[r2SCAN+rVV10//rev-vdW-DF2] SiCl3OCH(CH3)2 adsorbed on Si/Ti-terminated C54-TiSi2(131) (axes a < b < c) (remark: the same calculation in rev-vdW-DF2 missed its lab check on binding energies): ΔG_ads (harmonic approximation, 200 °C, 10 Pa) = 0.12 eV, ΔG_ads (harmonic approximation, 300 °C, 10 Pa) = 0.40 eV, ΔG_ads (harmonic approximation, 400 °C, 10 Pa) = 0.68 eV
[PBEsol] CuAl in C2/m, monoclinic, cobalt on the aluminum site, 4i Wyckoff site of Al, closest atom Cu at a distance of 2.50 Å, unit cell with β = 125° (remark: not checked against measurements): formation energy relative to the most stable Co site in the extreme Cu-rich limit, where a native defect has zero formation energy = 2.16 eV, formation energy relative to the most stable Co site in the extreme Al-rich limit, where a native defect has zero formation energy = 3.09 eV, formation energy above that of the most favorable Co site, for chemical potentials at the middle of their allowed range = 2.62 eV
[HSE06] interstitial hydrogen in amorphous indium gallium oxide (In:Ga = 2:1), mean over 14 sites with 2 In around the site, Fermi level at the conduction band minimum, against ½H2 (remark: a learned potential made the glass; not checked against measurements): ΔE_f for q = -1, considering only hydridic H for q = -1 = 1.26 eV
[PBEsol (partly with r2SCAN force constants) + T-matrix and Boltzmann transport] β-Ga2O3, hydrogen on the oxygen site, 3-coordinated O site shared by two Ga tetrahedra, net charge +1, phonon–carrier scattering omitted, N_defect = 1×10^20 cm^-3 (remark: the same calculation in r2SCAN missed its lab check on dopants that give free carriers; the defect's scattering is probably a little low; the longest shear waves are probably too slow): average defect scattering rate of 1 THz phonons from the force-constant difference alone = 0.21 ns⁻¹
[PBE0-D3(BJ)//ωB97X-D3(BJ)] gaseous CuO2, name: copper dioxide (remark: the doublet is spin-contaminated, so the true gap may differ much; a ground state's spin is unsure): ΔE_el(quartet → doublet) = 0.08 eV
[r2SCAN+rVV10] bare (0001)-oriented ruthenium surface, surface Ru atom (bonded to 9 Ru, and to Si of the adsorbate; level with the adsorbate-free surface's top heavy atom; one of 2 alike) beside reacted SiH2 (split into SiH (on Ru) and H (on Ru)), surface coverage 0.99 nm⁻² (remark: other products may be lower): minimum bond distance r_min(Ru–Ru) = 2.59 Å, Ru-Ru bond length (max) = 2.85 Å, distance from surface Ru to the bonded Si atom of the adsorbate = 2.36 Å
[r2SCAN-D4/SMD//B3LYP-D4] the aqueous cleavage of the Si-N bond of SiF3-N(SiH3)2 (a cluster model of silicon nitride) by HF with H3PO4, 3 further explicit waters, etchant at 1 mol/L, its parts already together, associative path (remark: this method missed its lab check): free energy of adduct intermediate IM3 with respect to the isolated reactants at 25 °C = -23.8 kJ mol⁻¹, TS4 Gibbs energy ΔG referenced to the separate reactants at 25 °C (Si–N bond rupture) = -13.4 kJ mol⁻¹, relative Gibbs energy of the post-reaction complex (25 °C, separated reactants as zero) = -37.5 kJ mol⁻¹
[ωB97X-D3(BJ)] gaseous Nb((CH3)3CN)(N(CH3)2)2(SiH3): net dipole moment = 3.60 D
[RPBE//rev-vdW-DF2] MoCl3 adspecies on the Si termination of Mo3Si(110) (remark: the same calculation in rev-vdW-DF2 missed its lab check): E_ads (negative if bound) = -2.47 eV, formation energy with Mo(s), HCl(g) and H2(g) as reference states = -1.90 eV
[optB86b-vdW] a 4-layer stack of WS2 in AbA CaC AbA BcB stacking, sites lettered from the bottom, anions in capitals (remark: not checked against measurements): vacuum-aligned VBM (upper-side vacuum) = -5.419 eV, conduction band edge E_c relative to the vacuum level on the upper side = -4.266 eV
[scalar-relativistic MP2] isolated system of one neutral sodium atom and one neutral lutetium atom, head-on impact, CM-frame energies, lowest electronic state obtained (remark: not checked against measurements): r_min(E = 1 eV) = 2.478 Å, r_min(E = 3 eV) = 2.054 Å, r_min(E = 10 eV) = 1.611 Å, r_min(E = 30 eV) = 1.287 Å, r_min(E = 100 eV) = 0.974 Å, r_min(E = 300 eV) = 0.730 Å
[optB88-vdW//rev-vdW-DF2] reaction MoH2Cp2* + H* → MoHCp2* + H2* on Si-terminated hexagonal MoSi2(10-11) (remark: the same calculation in rev-vdW-DF2 missed its lab check): activation energy relative to the separately adsorbed reactants = 0.92 eV
[rev-vdW-DF2] surface reaction CH3NH2* → CH3NH* + H* on the Si-terminated IrSi(011) surface (axes b < a < c) (remark: not checked against measurements): reaction energy relative to isolated adsorbed species, without coadsorbate interactions = 0.10 eV
[PBEsol] gallium-doped wurtzite ZnO (8.33% of the cation sites) with 4.17% compensating cation vacancies, cell and ions relaxed to zero stress, one Zn42Ga4O48 SQS cell, single ferroelectric domain (remark: not checked against measurements; the gap is narrow, which makes responses unsure): 33 component of the piezoelectric stress tensor e = 1.23 C m⁻², 31 component of the piezoelectric stress tensor e = -0.62 C m⁻², 15 component of the piezoelectric stress tensor e = -0.46 C m⁻², effective thin-film piezoelectric coefficient e31,f = -1.22 C m⁻²
[ωB97M-V/C-PCM//B3LYP-D4] Zr silicate Zr-O bond cleavage by H3PO4 (Zr(OH)3-OSi(OH)3 cluster, water as solvent), 3 additional explicit H₂O, etchant at 1 mol L⁻¹, path starting with binding of the new group at the metal center (remark: this method missed its lab check; in ωB97M-V/SMD it lies below a neighboring minimum, so is no barrier from that side; includes the metal's uptake of water; the metal may hold too few waters; forms with a further bridge, which can be much lower, were left out): free energy at 25 °C of the second activated complex (2 hydrogen transfers) relative to the sum of the individual reactant free energies = -62.5 kJ mol⁻¹
[r2SCAN+rVV10] (0001) surface of β-Si3N4 terminated by Cl (6.0 nm⁻²) and NH (6.0 nm⁻²), etch step (*N)2(*NH)SiCl + H2O(g) → (*N)2(*NH)Si(OH) + HCl(g) (H2O replacing Cl), 1.50 nm² surface cell: out-of-plane dipole change per cell at the transition state (relative to the surface before reaction, positive outwards) = 0.05 e Å, change in supercell dipole along the outward surface normal, from the pre-reaction surface to the post-reaction surface free of gaseous products = 0.03 e Å